Calculated properties

With DD-RSH-CAM, we obtain for a hafnium dopant on a carbon site in silicon carbodiimide nitride (Si$_{2}$CN$_{4}$) (Aea2, No. 41) (remark: this charge state isn't settled) a distance from the Hf atom to its nearest neighbour, N (charge +1) of 1.81 Å, a displacement of the Hf atom from the lattice site (charge +1) of 1.91 Å, a distance from the Hf atom to its nearest neighbour, N (charge 0) of 1.85 Å, a displacement of the Hf atom from the lattice site (charge 0) of 1.46 Å, a distance from the Hf atom to its nearest neighbour, N (charge -1) of 1.87 Å and a displacement of the Hf atom from the lattice site (charge -1) of 1.31 Å.